optB88-vdW//r2SCAN+rVV10 predicts that the reaction pyridine → C5H4N* + H* (by C-H scission) on bare Cu(111) (0.88 nm² cell) (remark: r2SCAN+rVV10 missed its lab check on barriers) has an activation energy Ea referenced to the adsorbed state of 1.27 eV and an energy of the transition state with respect to the separated reactants of 0.43 eV.
r2SCAN+rVV10 gives the reaction O-H* + HfCp(OMe)3 → O-Hf(OMe)3* + CpH (HfCp(OMe)3 = (cyclopentadienyl)trimethoxohafnium) on amorphous SiO2 with 4.1 OH per nm² (1.45 nm² cell) (remark: this method missed its lab check on barriers; one patch of a glass that a learned potential made; the adsorbed and transition states count from slightly different forms of the surface; the reference surface relaxed to a lower form; the slab has a lower form) an activation energy Ea referenced to the adsorbed state of 1.04 eV.
RPBE//r2SCAN+rVV10 gives the reaction EtSH → SEt* + H* (by S-H scission; EtSH = ethanethiol) on clean (0001) facet of Ru (slab cell with a surface area of 1.01 nm²) (remark: r2SCAN+rVV10 missed its lab check on barriers) an activation energy Ea referenced to the adsorbed state of 0.17 eV and an energy of the transition state with respect to the separated reactants of -0.54 eV.
HSE06-D3(BJ)//r2SCAN+rVV10 gives the reaction N2H4(g) → N2H3* + H* (dissociative adsorption; N2H3 goes to the Ga atom and H to the N atom) at two bonded surface atoms (bare Ga and bare N) on clean GaN (10-10) facet (lateral cell area of 1.32 nm²) (remark: r2SCAN+rVV10 missed its lab check on barriers) an Ea (relative to the adsorbed state) of 0.63 eV, an ETS − E(separated reactants) of -1.47 eV and an activation energy of the reverse reaction of 1.66 eV.